First-principles data

r2SCAN+rVV10 run on Rb2Ag2NpSe4 [C2/m] finished: electron effective mass along the b axis = 4.7 m_0, m_e* at 5° from the (100) plane normal = 5.4 m_0, effective mass of electrons at an angle of 5° to the crystallographic c axis = 16 m_0
r2SCAN+rVV10 run on ZnGa2Te3S [P1] finished: electron effective mass along a direction 8° from [10−1] = 0.17 m_0, effective mass of electrons (21° from the normal to the a–c plane) = 0.20 m_0, electron effective mass along a direction 25° from [1−11] = 0.43 m_0
r2SCAN+rVV10 run on KTlPuBr6 [P-31c] finished: electron mass m* in the basal (ab) plane = 35 m_0, conduction-band effective mass along c = 28 m_0
r2SCAN+rVV10 run on C10H10Cl6OZr [P-1] finished: electron effective mass along a direction 14° from [01−1] = 7.3 m_0, m_e* at 19° from the (100) plane normal = 30 m_0
DFT (r2SCAN) run on Al2CO (aluminum monoxycarbide) [P-4m2] finished: electron mass m* in the basal (ab) plane = 0.51 m_0, conduction-band effective mass along c = 0.16 m_0
DFT (r2SCAN) run on Na3DyEr2S6 [C2/m] finished: effective electron mass in the a direction = 0.48 m_0, electron effective mass along the b axis = 0.48 m_0, conduction-band effective mass normal to the (001) plane = 0.72 m_0
r2SCAN+rVV10 run on C4H12ClP [P63mc] finished: electron mass m* in the basal (ab) plane = 0.60 m_0, conduction-band effective mass along c = 0.66 m_0
DFT (r2SCAN) run on Cs2ZrAs2O6 [P-3m1] finished: electron mass m* in the basal (ab) plane = 1.1 m_0, conduction-band effective mass along c = 2.9 m_0
DFT (r2SCAN) run on Pb2ZnNpO8 [Cmmm] finished: conduction-band effective mass along c = 0.99 m_0, effective electron mass in the a direction = 2.5 m_0, electron effective mass along the b axis = 2.8 m_0
r2SCAN+rVV10 run on C16H40As2N2Se6 [P-1] finished: effective mass of electrons at an angle of 6° to the crystallographic a axis = 1.2 m_0, effective mass of electrons (13° from the normal to the a–c plane) = 13 m_0
r2SCAN+rVV10 run on Rb2ThBr4F2 [C2/m] finished: electron effective mass along the b axis = 1.4 m_0, electron effective mass along a direction 16° from [10−1] = 1.8 m_0, electron effective mass along a direction 22° from [101] = 13 m_0
r2SCAN+rVV10 run on Tl2CaThSe4 [P2/m] finished: electron effective mass along the b axis = 0.73 m_0, electron effective mass along a direction 4° from [101] = 2.0 m_0, electron effective mass along a direction 9° from [10−1] = 5.9 m_0